At the HSE06@PBE level, rhombohedral Nb2LiRbO6 (space group R32) (in the KLiNb2O6 lattice) shows a calculated smallest direct gap of 3.662 eV.
At the optB88-vdW level, rhombohedral AlGa4PAs4 (space group R3m) shows a mean electron effective mass of 0.06 electron masses.
According to PET-OMat-S (machine-learned potential), Sc2PBr2Cl (space group Pmmm) (-2% biaxial strain in the (010) plane) has an energy relative to the unstrained cell of 9.246 meV/atom and a mean in-plane stress, positive in tension of -3.209 GPa.
At the PET-OMat-S (machine-learned potential) level, YCd4BiO4 (space group P4/mmm) shows an elastic constant C44 of 27.75 GPa.
According to PET-OMAD-S (machine-learned potential), In3SbBi2 (space group P3m1) has a volume of 36.8 Å³ per atom.
According to GGA-PBE, hexagonal Y2Ca2CAs2 (space group P-6m2) (+4.5% shear deformation between [0001] and [1-100]) (remark: doubtful) has a density of states within about 0.2 eV of the Fermi level of 0.103 states/eV per atom.
According to WC, cubic Na3AlF6 (sodium aluminum hexafluoride) (space group Fm-3m) (remark: doubtful) has a hole mass (harmonic mean over directions) of 3.284 m_e.
At the GGA-PBEsol level, Hf2CdP2 (space group P4mm) (at 10 GPa) shows a density of states within about 0.2 eV of the Fermi level of 0.513 states/eV per atom.
According to rev-vdW-DF2, MgGe2SnTe5 (space group P3m1) has a lattice constant a of 4.258 Å, a lattice constant c of 16.32 Å, a density of 6.002 g/cm³, a mean distance to the nearest neighbour of 2.935 Å, a shortest distance from Te to its first shell of neighbours of 2.834 Å and a longest distance from Te to its first shell of neighbours of 3.254 Å.
At the GGA-PBEsol level, orthorhombic PdCoB (space group Ima2) (in the CoNiB lattice) shows a density of states within about 0.2 eV of the Fermi level of 0.745 states/eV per atom.
At the rev-vdW-DF2 level, trigonal PtCr2Se2Te4 (space group P3m1) shows a volume of 23.8 Å³ per atom.
According to GGA-PBEsol, hexagonal CoAl (cobalt monoaluminide) (space group P-6m2) has a net magnetic moment of 0.29 μB per atom.
According to GGA-PBEsol, LiCu (space group Pm-3m) (on the lattice of LiAu) (remark: doubtful) has a mean distance to the nearest neighbour of 2.672 Å and a mean distance from the Cu site to its 8 nearest neighbours of 2.672 Å.
According to GGA-PBEsol, trigonal NbTaN2 (space group P3m1) has a volume of 12.8 Å³ per atom.
According to PET-MAD-S 1.6 (machine-learned potential), tetragonal TlCsF2 (space group P4/mmm) has a shear modulus (Hill average) of 11.86 GPa, a Young's modulus (Hill average) of 31.46 GPa, an elastic constant C11 of 43.44 GPa, an elastic constant C12 of 29.72 GPa, an elastic constant C13 of 16.44 GPa and an elastic constant C33 of 59.56 GPa.
According to HSE, Sn2SrCaHf4O12 (space group I4/mmm) has a calculated band gap of 3.94 eV.
According to PBEsol+D3(BJ), rhombohedral Zn6MgO7 (space group R3m) has a hole mass (harmonic mean over directions) of 0.558 m_e.
According to DFT-LDA, orthorhombic ZnCs2S2 (space group Ibam) (+1.5% biaxial strain parallel to (001)) has a volume of 30.1 Å³ per atom.
At the r2SCAN+rVV10 level, rhombohedral Sn9Si (space group R3m) (remark: doubtful: it includes the strain energy of another functional's geometry) shows a formation energy of 0.06 eV per atom.
At the r²SCAN level, trigonal NbSiC2 (space group P3m1) shows a volume of 12.2 Å³ per atom.
According to MS2, SrTaNb2O6 (space group Amm2) (remark: doubtful) has a density of states within about 0.2 eV of the Fermi level of 0.309 states/eV per atom.
According to PBE+D3(BJ), monoclinic TiZrSe4 (space group P2/m) (-3% biaxial strain parallel to (100)) has a density of states within about 0.2 eV of the Fermi level of 0.260 states/eV per atom, an energy relative to the unstrained cell of 17.46 meV/atom and a mean in-plane stress, positive in tension of -4.180 GPa.
At the PET-OMat-S (machine-learned potential) level, CrTi6C4Nb (space group P-6m2) shows a shear modulus (Hill average) of 58.57 GPa, a Young's modulus (Hill average) of 158.8 GPa, an elastic constant C11 of 310.4 GPa, an elastic constant C12 of 154.9 GPa, an elastic constant C13 of 110.2 GPa and an elastic constant C33 of 289.8 GPa.
At the revTPSS level, a 2D slab of Ge2SSe (in-plane strain: +1.2%, biaxial) (remark: doubtful) shows a mean electron effective mass of 0.20 electron masses.